DFT results

MgAuZn (#63)
functional: r2SCAN+rVV10
bulk modulus: 88 GPa

ZrTa2C3(010) surface (#71)
functional: RPBE
RPBE adsorption energy of CO: -0.569 eV

CaSnSe2 (#166), neutral Se vacancy, at the Se-rich extreme
functional: r2SCAN+rVV10
defect formation energy: 3.33 eV

Ag3AsS4 (#31)
functional: r2SCAN+rVV10
magnetic moment per atom: 0.00 μB/atom

Ta3Co (Pm-3n)
functional: r2SCAN meta-GGA
V/N: 16.2 A^3/atom

Li3CoMn2O6(131) surface (#5), on: cation
functional: r2SCAN meta-GGA
CO adsorption energy (ΔE_ads) at a cationic metal or metalloid center: -0.78 eV
H2O adsorption energy (ΔE_ads) at a cationic metal or metalloid center: -0.62 eV
adsorption energy difference (CO minus H2O) at a metal or metalloid cation site: -0.16 eV

LiSc3O4(310) surface (#221)
functional: r2SCAN meta-GGA
surface energy σ: 1.50 J/m²

Ag2CdSiTeS3 (Cm), Sn on Te's site
functional: the study of a defect (r2SCAN, against HSE06's band edges)
defect formation energy (DFE) with EF at the center of the band gap, under defect-favoring growth conditions: 1.76 eV